| crystal | space group | experiment | method | remark | result |
|---|---|---|---|---|---|
| SnSe2 | I-42d | SnSe2 (CdI2 type, P-3m1): smallest direct gap 1.62 eV (single crystal, 300 K, forbidden direct transitions, optical absorption edge); SnSe2 (trigonal, P-3m1): density 6.01 g/cm³ | r2SCANh | - | theoretical least direct gap 2.29 eV; density 4.73 g/cm³; energy above competing phases 29 meV/atom |
| ordered Mg0.5Hg0.5Sb2 | F222 | - | HSE06 | - | theoretical least direct gap 0.70 eV |
| KDyF4 | P4/mmm | - | HSE06 | 4f levels left out | theoretical least direct gap 9.14 eV |
| BaPo | P6_3/mmc | - | HSE06 | - | theoretical least direct gap 2.57 eV |
| Tl2SnTe5 | I4/mcm | Tl2SnTe5 (phase not stated): band gap 0.25 eV (Seebeck curve shape) | HSE06 | - | theoretical least direct gap 0.31 eV; theoretical band gap with spin-orbit coupling 0.20 eV |
| Li3CaSbO5 | P-1 | - | r2SCAN | - | theoretical least direct gap 4.19 eV |
| Ba3Dy2Ag2O5Te2 | I4/mmm | - | HSE06 | 4f levels left out | theoretical least direct gap 2.65 eV |
| SF7B | P6_3mc | - | HSE06+D3 | - | theoretical least direct gap 7.96 eV; density 1.97 g/cm³; energy above competing phases 9 meV/atom |
| CsScBr4 | P-1 | - | HSE06 | - | theoretical least direct gap 4.52 eV; theoretical band gap with spin-orbit coupling 4.42 eV; density 3.60 g/cm³; energy above competing phases 16 meV/atom |
| Cd3Cu9PbSb3S13 | R3 | - | HSE06 | - | theoretical least direct gap 2.18 eV; density 5.15 g/cm³; energy above competing phases 13 meV/atom |
| PbTaO3F | P21/c | - | HSE06 | - | theoretical least direct gap 4.77 eV |
| Ga12Zn5O2N14 | Pm | - | HSE06 | - | theoretical least direct gap 1.90 eV |
| SrSnV2WO11 | Pc | - | r2SCAN | - | theoretical least direct gap 3.45 eV |
| RbTiO10N3 | P2_1 | - | HSE06 | - | theoretical least direct gap 4.51 eV; theoretical band gap with spin-orbit coupling 4.50 eV |
| ordered Hf0.75Zr0.25O2 | P-42m | - | HSE06 | - | theoretical least direct gap 6.21 eV; theoretical band gap with spin-orbit coupling 6.13 eV |
| Ti2Bi2O7 | P4_12_12 | Ti2Bi2O7 (Fd-3m): band gap 2.9 eV (powder); Ti2Bi2O7 (pyrochlore, Fd-3m): band gap 2.8 eV (approximate) | r2SCANh | - | theoretical least direct gap 3.73 eV; theoretical band gap with spin-orbit coupling 3.36 eV; density 7.40 g/cm³; energy above competing phases 36 meV/atom |
| NiHo2BaO5 | Immm | - | HSE06 | 4f levels left out | theoretical least direct gap 3.85 eV |
| AlGaTc2Si2 | P4mm | - | r2SCAN | - | theoretical least direct gap 1.06 eV; theoretical band gap with spin-orbit coupling 0.65 eV |
| VBaCsO4 | Pnma | - | HSE06 | - | theoretical least direct gap 5.65 eV; theoretical band gap with spin-orbit coupling 5.65 eV |
| Sr2YSb3Te8 | C2/m | - | HSE06 | - | theoretical least direct gap 1.58 eV; theoretical band gap with spin-orbit coupling 0.90 eV |
| chalcopyrite GaAgTe2 | - | band gap 1.32 eV (chalcopyrite, 298 K, direct) | HSE06 | - | theoretical least direct gap 1.18 eV |
| Lu4Zr3O12 | P-1 | - | HSE06 | - | theoretical least direct gap 5.97 eV; theoretical band gap with spin-orbit coupling 5.83 eV |
| InBiLi2S4 | P2/c | - | HSE06 | - | theoretical least direct gap 1.89 eV |
| Ti3Li4S8 | R-3m | - | HSE06 | - | theoretical least direct gap 0.83 eV |